First-principles data

reaction MoH2(EtCp)2* → MoH(EtCp)2* + H* on Mo(110) precovered with 1.7 (EtCp) per nm², cell cross-section 1.75 nm^2; harmonic transition-state theory on r2SCAN+rVV10//rev-vdW-DF2 (remark: the same calculation in rev-vdW-DF2 missed its lab check on clean surfaces' barriers; an adsorbate's ring lies on the surface, and has nearly left its metal; may be too fast, as any rise to the separated fragments isn't counted); log10 of the rate constant of the forward reaction in s⁻¹ at 200 °C 11.2; log10 of the rate constant of the forward reaction in s⁻¹ at 300 °C 11.5; log10 of the rate constant of the forward reaction in s⁻¹ at 400 °C 11.8
the reaction Al(CH3)3* → Al(CH3)2* + CH3* on Al-terminated RuAl(100) precovered with 14.9 F per nm², 1.07 nm² cell; harmonic transition-state theory on RPBE//rev-vdW-DF2 (remark: the surface itself rearranges); log10 of the rate constant of the forward reaction in s⁻¹ at 200 °C 0.7; log10 of the rate constant of the forward reaction in s⁻¹ at 300 °C 2.6; log10 of the rate constant of the forward reaction in s⁻¹ at 400 °C 3.8; log10 kb (s⁻¹ per site, unit coverages) at 300 °C 3.2
elementary step CH2CH* → C2H2* + H* on D0₂₃-type ZrAl3(110) with Al termination; harmonic transition-state theory on r2SCAN+rVV10//rev-vdW-DF2 (remark: the same calculation in rev-vdW-DF2 missed its lab check on barriers); log10 of the rate constant of the forward reaction in s⁻¹ at 200 °C 4.1; log10 of the rate constant of the forward reaction in s⁻¹ at 300 °C 5.6; log10 of the rate constant of the forward reaction in s⁻¹ at 400 °C 6.6; log10 kb (s⁻¹ per site, unit coverages) at 300 °C 2.6
Al(C2H5)3* → Al(C2H5)2* + C2H5* on the Al/Co-terminated CoAl(110) surface with 14.3 preadsorbed Al atoms/nm², cell cross-section 0.91 nm^2; harmonic transition-state theory on optB88-vdW//rev-vdW-DF2 (remark: the same calculation in rev-vdW-DF2 missed its lab check on clean surfaces' barriers; an adsorbed state may be short-lived; it may split as it lands; the saddle has no imaginary mode on a rigid slab; may be too fast, as any rise to the separated fragments isn't counted); log10 of the rate constant of the forward reaction in s⁻¹ at 200 °C 12.7; log10 of the rate constant of the forward reaction in s⁻¹ at 300 °C 12.7; log10 of the rate constant of the forward reaction in s⁻¹ at 400 °C 12.7
reaction Hf(N(CH3)2)3(Cp)* → Hf(CH3NCH2)(N(CH3)2)2(Cp)* + H* on Hf/N-terminated HfN(100); harmonic transition-state theory on rev-vdW-DF2 (remark: this method missed its lab check on barriers); log10 of the rate constant of the forward reaction in s⁻¹ at 200 °C 2.6; log10 of the rate constant of the forward reaction in s⁻¹ at 300 °C 4.4; log10 of the rate constant of the forward reaction in s⁻¹ at 400 °C 5.7; log10 kb (s⁻¹ per site, unit coverages) at 300 °C -5.6; log10 of the reaction probability per gas-surface collision at 300 °C 0.0
CH4 dissociation to CH3 + H on Rh(211) with 7.5 preadsorbed CH3 per nm², cell cross-section 1.07 nm^2; harmonic transition-state theory on RPBE//rev-vdW-DF2; log10 of the rate constant of the forward reaction in s⁻¹ at 200 °C -11.3; log10 of the rate constant of the forward reaction in s⁻¹ at 300 °C -7.7; log10 of the rate constant of the forward reaction in s⁻¹ at 400 °C -5.1; log10 kb (s⁻¹ per site, unit coverages) at 300 °C 10.6; log10 of the unblocked reaction probability per gas-surface encounter at 300 °C (no blocking by the layer) -20.7
Al(C2H5)2(Cp)* → Al(C2H5)(Cp)* + C2H5* on the Al/Ir-terminated IrAl(110) surface; harmonic transition-state theory on rev-vdW-DF2 (remark: this method missed its lab check on barriers; an adsorbate's ring lies on the surface, and has nearly left its metal); log10 of the rate constant of the forward reaction in s⁻¹ at 200 °C 8.9; log10 of the rate constant of the forward reaction in s⁻¹ at 300 °C 9.7; log10 of the rate constant of the forward reaction in s⁻¹ at 400 °C 10.3; log10 kb (s⁻¹ per site, unit coverages) at 300 °C 5.7
loss of one H atom from adsorbed CH3NHCH to the Co/Si-terminated CoSi2(110) surface, leaving CH3NHC* and H*; harmonic transition-state theory on r2SCAN+rVV10//rev-vdW-DF2 (remark: the same calculation in rev-vdW-DF2 missed its lab check on barriers); log10 of the rate constant of the forward reaction in s⁻¹ at 200 °C 4.9; log10 of the rate constant of the forward reaction in s⁻¹ at 300 °C 6.5; log10 of the rate constant of the forward reaction in s⁻¹ at 400 °C 7.6; log10 kb (s⁻¹ per site, unit coverages) at 300 °C 8.3
elementary step CHCHCCH(O)CH2CH2CC* + O* → CCHCCH(O)CH2CH2CC* + OH* on Ir(100); harmonic transition-state theory on rev-vdW-DF2 (remark: this method missed its lab check on barriers); log10 of the forward rate constant in site⁻¹ s⁻¹ at 200 °C and unit coverages 5.5; log10 of the forward rate constant in site⁻¹ s⁻¹ at 300 °C and unit coverages 6.8; log10 of the forward rate constant in site⁻¹ s⁻¹ at 400 °C and unit coverages 7.8; log10 kb (s⁻¹ per site, unit coverages) at 300 °C 9.2
reaction Ni(dmap)2* → Ni(dmap)* + dmap* on Ni/Si-terminated NiSi(111) precovered with 3.9 I per nm², 1.54 nm² cell, dmap: 1-dimethylamino-2-propoxide; harmonic transition-state theory on rev-vdW-DF2 (remark: this method missed its lab check on clean surfaces' barriers; may be too fast, as any rise to the separated fragments isn't counted); log10 of the rate constant of the forward reaction in s⁻¹ at 200 °C 8.2; log10 of the rate constant of the forward reaction in s⁻¹ at 300 °C 9.0; log10 of the rate constant of the forward reaction in s⁻¹ at 400 °C 9.6
reaction Al(CH3CH(CH2)CH3)3Cl* → Al(CH3CH(CH2)CH3)2Cl* + CH3CH(CH2)CH3* on Al/Cu-terminated θ-CuAl2(101); harmonic transition-state theory on r2SCAN+rVV10//rev-vdW-DF2 (remark: the same calculation in rev-vdW-DF2 missed its lab check on barriers); log10 of the rate constant of the forward reaction in s⁻¹ at 200 °C 10.2; log10 of the rate constant of the forward reaction in s⁻¹ at 300 °C 10.5; log10 of the rate constant of the forward reaction in s⁻¹ at 400 °C 10.8; log10 kb (s⁻¹ per site, unit coverages) at 300 °C 0.9
cleavage of one H atom from adsorbed NH3 to form NH2* and H* on the Sc/Si termination of ScSi(010) (axes chosen so that c < a < b); harmonic transition-state theory on RPBE//rev-vdW-DF2; log10 of the rate constant of the forward reaction in s⁻¹ at 200 °C 2.3; log10 of the rate constant of the forward reaction in s⁻¹ at 300 °C 4.0; log10 of the rate constant of the forward reaction in s⁻¹ at 400 °C 5.3; log10 kb (s⁻¹ per site, unit coverages) at 300 °C -1.7; log10 of the reaction probability per gas-surface collision at 300 °C -5.6
surface reaction SiCl4* → SiCl3* + Cl* over CoSi(100) (Co/Si termination) at an acac coverage of 2.6 per nm², 1.56 nm² cell, acac: acetylacetonate; harmonic transition-state theory on optB88-vdW//rev-vdW-DF2 (remark: the same calculation in rev-vdW-DF2 missed its lab check on clean surfaces' barriers; may be too fast, as any rise to the separated fragments isn't counted); log10 of the rate constant of the forward reaction in s⁻¹ at 200 °C -1.4; log10 of the rate constant of the forward reaction in s⁻¹ at 300 °C 1.2; log10 of the rate constant of the forward reaction in s⁻¹ at 400 °C 3.0; log10 of the unblocked reaction probability per gas-surface encounter at 300 °C (no blocking by the layer) -9.6
the reaction Ru(chd)(CO)3* → Ru(CO)3* + chd* on Ru(10-15) precovered with 11.8 H per nm², 1.69 nm² cell, chd: 1,3-cyclohexadiene; harmonic transition-state theory on r2SCAN+rVV10//rev-vdW-DF2 (remark: the same calculation in rev-vdW-DF2 missed its lab check on clean surfaces' barriers; an adsorbed state may be short-lived; DFT didn't follow the whole path; may be too fast, as any rise to the separated fragments isn't counted); log10 of the rate constant of the forward reaction in s⁻¹ at 200 °C 2.7; log10 of the rate constant of the forward reaction in s⁻¹ at 300 °C 4.9; log10 of the rate constant of the forward reaction in s⁻¹ at 400 °C 6.5
TiBr4* → TiBr3* + Br* on Si-terminated C54-TiSi2(111) with preadsorbed CH3 at 8.8 nm⁻², cell cross-section 1.36 nm^2; harmonic transition-state theory on r2SCAN+rVV10//rev-vdW-DF2 (remark: the same calculation in rev-vdW-DF2 missed its lab check on clean surfaces' barriers; the surface itself rearranges; the layer rearranges into a higher form than its reference, and a lower one may exist; may include a further rebuilding of the surface; may be too fast, as any rise to the separated fragments isn't counted); log10 of the rate constant of the forward reaction in s⁻¹ at 200 °C -3.2; log10 of the rate constant of the forward reaction in s⁻¹ at 300 °C -0.6; log10 of the rate constant of the forward reaction in s⁻¹ at 400 °C 1.2; log10 of the unblocked reaction probability per gas-surface encounter at 300 °C (no blocking by the layer) -12.2
surface reaction CNH_ads → NH_ads + C_ads at the Al-terminated (100) surface of NiAl; harmonic transition-state theory on optB88-vdW//rev-vdW-DF2 (remark: the same calculation in rev-vdW-DF2 missed its lab check on barriers); log10 of the rate constant of the forward reaction in s⁻¹ at 200 °C 3.3; log10 of the rate constant of the forward reaction in s⁻¹ at 300 °C 5.1; log10 of the rate constant of the forward reaction in s⁻¹ at 400 °C 6.3; log10 kb (s⁻¹ per site, unit coverages) at 300 °C -3.5